| compound | space group | case | method | remark | result |
|---|---|---|---|---|---|
| GaAs | F-43m | Te substituting for As at an undissociated screw dislocation, Burgers vector 1/2⟨110⟩, line along ⟨110⟩, core structure: glide set, reconstructed with a double period, one defect per 16.0 Å of line | r2SCAN meta-GGA | this method missed its lab check in Si | segregation energy to the dislocation with EF at VBM + 0.14 eV, sign chosen so that positive means attraction 0.35 eV; segregation energy to the dislocation with EF at VBM + 0.79 eV, sign chosen so that positive means attraction 0.72 eV |
| GaN | P63mc | Ni_Ga at an a-type edge threading dislocation, Burgers vector 1/3⟨11-20⟩, line along [0001], glide plane (1-100), core structure: 8 ring, one defect per 10.4 Å of line | HSE06 on r2SCAN geometries | the same calculation in r2SCAN missed its lab check in Si; the clean core has a lower form, which was corrected for | segregation energy from the bulk (charge state 0) to the dislocation core (charge state -1), Fermi level at mid-gap, sign chosen so that positive means attraction 1.00 eV; defect–dislocation binding energy for q = 0, positive for attraction 0.90 eV; defect–dislocation binding energy for q = -1, positive for attraction 1.06 eV |
| SiC | F-43m | N substituting for Si at the Si-core Lomer edge dislocation, Burgers vector 1/2⟨110⟩, line along ⟨110⟩, glide plane (001), core structure: 5/7 ring, one defect per 12.3 Å of line | HSE06 on r2SCAN geometries | the same calculation in r2SCAN missed its lab check in Si; the crystal between the cell's cores is strongly sheared | segregation energy to the dislocation with EF at VBM + 0.34 eV, sign chosen so that positive means attraction 3.06 eV; segregation energy to the dislocation with EF at VBM + 2.18 eV, sign chosen so that positive means attraction 2.89 eV |
| Si | Fd-3m | undissociated screw dislocation with interstitial Au at its core,, Burgers vector 1/2⟨110⟩, line along ⟨110⟩, core structure: glide set, reconstructed with a double period, one defect per 15.4 Å of line | dielectric-dependent r2SCAN hybrid on r2SCAN geometries | the same calculation in r2SCAN missed its lab check | defect–dislocation binding energy for q = +1, positive for attraction 2.13 eV |
| GaSb | F-43m | F_i at the 30° Ga-core Shockley partial, Burgers vector 1/6⟨112⟩, line along ⟨110⟩, glide plane (111), core structure: glide set, with its core atoms paired along the line, one defect per 17.3 Å of line | r2SCAN meta-GGA | this method missed its lab check in Si; includes the potential of a charged line, which depends on the cell | segregation energy from the bulk (charge state -1) to the dislocation core (charge state +1), Fermi level at mid-gap, sign chosen so that positive means attraction 1.28 eV |
| InP | F-43m | interstitial Li at the P core of the perfect 60° dislocation, Burgers vector 1/2⟨110⟩, line along ⟨110⟩, glide plane (111), core structure: glide set, with a 5/7 ring and a single period, one defect per 16.7 Å of line | dielectric-dependent r2SCAN hybrid on r2SCAN geometries | the same calculation in r2SCAN missed its lab check in Si; includes the potential of a charged line, which depends on the cell | defect–dislocation binding energy for q = +1, positive for attraction 0.54 eV |
| GaP | F-43m | C substituting for P at the Ga core of a 30° Shockley partial, Burgers vector 1/6⟨112⟩, line along ⟨110⟩, glide plane (111), core structure: glide set, with its core atoms paired along the line, one defect per 15.4 Å of line | HSE06 on r2SCAN geometries | the same calculation in r2SCAN missed its lab check in Si; includes the potential of a charged line, which depends on the cell | segregation energy to the dislocation with EF at VBM + 0.71 eV, sign chosen so that positive means attraction 0.90 eV; segregation energy to the dislocation with EF at VBM + 1.96 eV, sign chosen so that positive means attraction 0.09 eV |